First-principles data

According to HSE06 on r2SCAN geometries, a Ga atom (bonded to 4 O; 2.06 Å from the defect) at an O vacancy holding one H (charge +1; as H on metal; the missing O was bonded to 2 Ga and 1 Zn; nearest metals Ga at 1.8 Å, Ga at 2.1 Å, Zn at 2.7 Å, In at 3.6 Å and In at 3.9 Å) in a-InGaZnO4 at a low density of 5.24 g/cm³ (remark: such values missed their lab check; a learned potential made the glass) has a quadrupole coupling C_Q of ⁷¹Ga of 50.0 MHz.